Simulation summary

At the scalar-relativistic r2SCAN level, the rhodium–lanthanum neutral-atom pair in isolation (spin-polarized (unrestricted), lowest state found) shows a net number of unpaired electrons at 0.35 Å of 0.00, a net number of unpaired electrons at 0.4 Å of 0.00, a net number of unpaired electrons at 0.45 Å of 0.00, a net number of unpaired electrons at 0.5 Å of 2, a net number of unpaired electrons at 0.6 Å of 4 and a net number of unpaired electrons at 0.7 Å of 2.
At the rev-vdW-DF2 level, H substituting for one Si atom at a depth of 3.0 Å in Co/Si-terminated CoSi(100) (H sits at the side of the vacancy, whose formation is included) (remark: this method missed its lab check on pure metals; the clean slab may be magnetic) shows a substitution energy (H taken from gaseous ½ H2, Si returned to solid Si) of 2.07 eV.